Simulation summary

Formula, Space group, Method, Remark, Result
CdI2-type VCl2, P-3m1, B3LYP, it relaxed far from the starting structure, calculated least direct gap 4.49 eV
Zr2InC MAX phase, P63/mmc, LAK, -, formation energy -0.76 eV per atom